Simulation summary

N on Si's site with added H near the interface of Si4O5N2 on Si(001), 2.1 Å into the Si from interface 1 by DFT-r2SCAN (remark: one site in one model; one charge is only metastable; the defect moves or rebonds away from this site; its rebonding leaves an atom further out short of a bond; its depth differs with its charge; the same calculation in HSE06 missed its lab check) → E_t − E_v (-1/-2), Si 1.24 eV
O vacancy near the interface of HfO2/SiO2 on Si(001) (model 2), 2.8 Å deep in a-SiO₂ beyond interface no. 3 (second interface of SiO₂ with HfO₂), site bound to 2 Si by DFT-r2SCAN (remark: one site in one model; one charge is only metastable; not converged with the cell's size; the same calculation in HSE06 missed its lab check) → E_t − E_v (+2/0), Si -0.95 eV
single Si vacancy in the near-interface region of SiO₂ on (111)-oriented Si, 4.0 Å on the Si side of interface 1, site bonded to 4 Si atoms by DFT-r2SCAN (remark: one site in one model; one charge is only metastable; a nearby site is lower; a lower state of another sort isn't counted; the same calculation in HSE06 missed its lab check) → E_t − E_v (+2/+1), Si -0.66 eV, E_t − E_v (+1/0), Si -0.27 eV, E_t − E_v (-1/-2), Si 0.92 eV